Simulation summary

We ran ωB97X-D3(BJ) on the reactant complex of the gas-phase ligand exchange Cu(dmap)2 + SiH2Cl2 → CuH(dmap) + SiHCl2OCH(CH2N(CH3)2)(CH3) (doublet; dmap: 1-dimethylamino-2-propoxide) and found that its Cu–O distance (bond broken in the reaction) is 2.01 Å, its Mayer bond order for the copper–oxygen bond that undergoes cleavage in the reaction is 0.80, its Si–H distance (bond broken in the reaction) is 1.47 Å, its Mayer bond order for the silicon–hydrogen bond that undergoes cleavage in the reaction is 0.92, its r_Cu–H (bond formed during the reaction) is 3.44 Å and its Mayer bond index of the Cu-H bond that the reaction creates is 0.00.